First-principles data

Al5P2As3 (space group I-4m2); r2SCAN; directional harmonic mean hole mass ⟨1/m_h*⟩⁻¹ 0.336 m0
ordered Sr0.8Ca0.2Te (space group I4/mmm, #139); r2SCAN+SOC; directional harmonic mean hole mass ⟨1/m_h*⟩⁻¹ 0.343 m0